Simulation summary

formula	space group	case	method	remark	result
CHCHCCHCO/Ir(100)	-	-	r2SCAN+rVV10//rev-vdW-DF2	the same calculation in rev-vdW-DF2 missed its lab check	formation energy (gas-phase references: CH<sub>4</sub>, H<sub>2</sub>O, H<sub>2</sub>) 4.63 eV
Al(C<sub>2</sub>H<sub>5</sub>)I on θ-CuAl<sub>2</sub>(101), Al/Cu termination	-	-	rev-vdW-DF2	-	shortest Al–Cu bond length between adsorbate and surface 2.36 Å; nearest-neighbour distance from adsorbate Al to surface Al 2.80 Å; shortest I–Al bond length between adsorbate and surface 2.98 Å; intramolecular Al–C bond length of the adsorbed species 1.97 Å; intramolecular C–H bond length of the adsorbed species 1.10 Å; length of the C–C bond in the adsorbed state 1.53 Å
MoS<sub>2</sub> monolayer with S partially exchanged for O (0.7 × 10¹⁴ cm⁻²)	-	recoil ejection of MoO from the surface, outward-normal kick to the whole MoO group incl. shared ligands, 5 Mo-S and 2 O-Mo bonds to the surface, Mo 1.63 Å below the highest atom, 1.40 nm² cell, 0 K, one trajectory, 19.47 eV recoil	r2SCAN molecular dynamics	-	net restoring force F acting on the recoiling MoO at 98.91 fs 1.53 eV/Å; net restoring force F acting on the recoiling MoO at 118.22 fs 2.59 eV/Å; net restoring force F acting on the recoiling MoO at 140.23 fs 1.90 eV/Å; net restoring force F acting on the recoiling MoO at 166.65 fs 1.54 eV/Å; net restoring force F acting on the recoiling MoO at 199.31 fs 0.68 eV/Å; net restoring force F acting on the recoiling MoO at 238.52 fs 0.52 eV/Å
alpha-calcium fluoride	-	substitutional Na on the Ca site (NaCa), overall spin moment 1 μB when the defect charge is 0, 0 μB when it is -1	DD-r2SCAN	such values missed their lab check	luminescence band width at 0 K for capture of an electron by the defect with charge 0 1.05 eV
clean silicon (111)-2×2 with adatoms	-	band of the Si-H stretch of SiH bonded to three Si (one mode per cell) at the reacting site after the step SiH2Cl2(g) → SiHCl2* + H* (at an adatom and the nearest rest atom (bare Si and bare Si)), slab model with a cell area of 1.5 nm²	r2SCAN+rVV10	not checked against measurements; the product may have lower forms	infrared intensity I<sub>⊥</sub> (per cell, field perpendicular to the surface plane) 5.3 km/mol
bare Rh(111)	-	band of the skeletal bend at C bonded to Ni, O and Rh (mixed with the skeletal bend at Ni bonded to three C and three Rh; skeletal bend at Rh bonded to C, Ni and 9 Rh; the higher in wavenumber of 2 such; 3 modes per cell) at the reacting site after the step Ni(CO)4 → Ni(CO)3* + CO*, 1.0 nm² cell	r2SCAN+rVV10	the product may have lower forms	proportion of the band due to the named motion 49 %
amorphous In<sub>2</sub>O<sub>3</sub>	-	O atom (bonded to 3 In at 2.10 to 2.23 Å), quenched structure 7, no defects	r²SCAN	such values missed their lab check; a learned potential made the glass	C_Q (e²qQ/h) of ¹⁷O 5.11 MHz; η<sub>Q</sub> 0.83
clean NiAl(110)	-	C atom (bonded to H and 2 C; one of 4 alike) of adsorbed MgCp2 (with a ligand detached from its metal), 1.08 nm⁻² coverage	PBEsol ΔSCF on r2SCAN+rVV10 geometries	its lab check passed, but had no case like this; partly dissociated, with a bond stretched by over 18%	E<sub>B</sub>(C 1s) (E<sub>F</sub> = 0, calibrated to one experimental line) 283.99 eV
clean amorphous Al<sub>2</sub>O<sub>3</sub> surface	-	ligand transfer O* + TiF4 → O-TiF3* + F*, which hands F to a top Al atom (originally bonded to 3 O), in-plane supercell area: 1.11 nm2	ωB97M-V//r2SCAN+rVV10	not checked against measurements; a higher saddle may lie on the way; includes a rearrangement of the surface; one patch of a glass that a learned potential made	transition-state energy relative to the final state, E<sub>TS</sub> − E<sub>FS</sub> 0.55 eV
Al<sub>3</sub>Ni<sub>2</sub>	P-3m1	substitutional Co on the Ni site (CoNi), chemical potentials bounded by the elemental phases or spontaneous vacancy formation, competing compounds not considered	RPBE on r2SCAN geometries	not checked against measurements	solution energy of Co under Ni-rich conditions, relative to bulk Co 0.36 eV; solution energy of Co under Al-rich conditions, relative to bulk Co -1.12 eV
α-cristobalite SiO2(101) with 4.9 single silanols per nm²	-	adsorbed product of the step O-AlEt2* + O3 → O-AlEt(CH2CH2-OOOH)* (earlier: AlEt3 monomer binds at O-H and loses Et as C2H6), coverage 0.61 per nm²	r2SCAN on r2SCAN+rVV10 geometries	the product may have lower forms	adsorbate-induced vacuum level shift relative to the adsorbate-free surface 0.10 eV
Al	Fm-3m	Mo-H pair (Mo on Al's site and interstitial H), 108-site supercell, 4.35 Å apart, sharing 1 host neighbour, H beside 4 Al	PBEsol on rescaled r2SCAN geometries	not checked against measurements; may not be converged with the k-mesh	binding energy E<sub>b</sub> (positive values indicate an attractive interaction) -0.016 eV